{"compound": "low-cristobalite SiO2 (101) facet terminated by single silanols at 4.9/nm²", "system": "Cr atom (in C5CrO5; bonded to 5 C, and to O of the surface) of the adsorbed product of the step Cr(CO)6 → Cr(CO)5* + CO, coverage = 0.61/nm2", "method": "PBEsol ΔSCF on r2SCAN+rVV10 geometries", "remark": "not checked against measurements; the product may have lower forms; less sure for a transition metal in a compound", "core-level Cr 2p3/2 binding-energy shift (relative to Cr bonded to 6 C in gaseous Cr(CO)6) [eV]": -1.15}